Simulation summary

We ran r2SCAN on the recoil ejection of GeCl from the surface of Si₀.₅Ge₀.₅(100)-2×1:H (one per dimer atom) after H→Cl exchange at 4.9 per nm² (kick along the outward normal to the group GeCl as a whole, which has 2 Ge-Si and 1 Ge-Ge bonds to the surface and whose Ge lies 2.10 Å below the highest atom, 1.22 nm² cell at 0 K) (remark: Bader's method divides the host's own bonds unreliably) and found that its Bader charge of the kicked Ge (before the kick) is 0.29 e, its mean Bader charge of the Ge bonded to it (before the kick) is -0.11 e and its mean Bader charge of the Si bonded to it (before the kick) is 0.40 e.
When the recoil ejection of GeCl from the surface of Cl-passivated 2×1 Ge(100) surface with each dimer atom capped by a single Cl (1.28 nm² cell at 0 K, GeCl group kicked as a whole at 50° from the outward normal and a random open azimuth, 3 Ge-Ge bonds to the surface, its Ge 2.03 Å below the highest atom) is calculated with r2SCAN (remark: Bader's method divides the host's own bonds unreliably), the Bader charge of the kicked Ge (before the kick) is 0.48 e and the mean Bader charge of the Ge bonded to it (before the kick) is 0.15 e.